{"compound": "InPN₂", "space_group": "P3m1, no. 156", "method": "DFT (LDA)", "average DOS within approximately ±0.2 eV of the Fermi level [states/eV per atom]": 0.227}